DFT results

trigonal Mn2CaO8 (#164) / MACE-MPA-0+D3(BJ) (machine-learned potential) (remark: without LO-TO splitting) / highest phonon wavenumber at q = 0 (without LO–TO splitting): 985 1/cm
orthorhombic InIr2Y2 (#71), +3% (100) biaxial strain, out-of-plane dimension fixed / PBEsol (remark: without LO-TO splitting) / highest phonon wavenumber at q = 0 (without LO–TO splitting): 170 1/cm
Mg2AlGa3O8 (R-3m), +4.5% shear strain between [11-20] and [1-100] / PBEsol (remark: without LO-TO splitting) / highest phonon wavenumber at q = 0 (without LO–TO splitting): 693 1/cm
cubic SbRh3 (#221), -1.2% biaxial strain parallel to (001) / PBEsol (remark: without LO-TO splitting) / highest phonon wavenumber at q = 0 (without LO–TO splitting): 245 1/cm
monoclinic Ni4Ti2ZrHfGe4 (#6), +1.12% [010]/[001] shear strain / PET-MAD-S 1.6 (machine-learned potential) (remark: without LO-TO splitting) / highest phonon wavenumber at q = 0 (without LO–TO splitting): 293 1/cm
rhombohedral Al4Pt2Co (#166), +2.4% biaxial strain parallel to (0001) / MACE-MPA-0 (machine-learned potential) (remark: without LO-TO splitting) / highest phonon wavenumber at q = 0 (without LO–TO splitting): 320 1/cm
cubic CuPtY2 (#225) / PBEsol (remark: without LO-TO splitting) / highest phonon wavenumber at q = 0 (without LO–TO splitting): 176 1/cm
L21 Co2MnGe, -4.5% (001) biaxial strain, out-of-plane dimension fixed / PBEsol (remark: without LO-TO splitting) / highest phonon wavenumber at q = 0 (without LO–TO splitting): 331 1/cm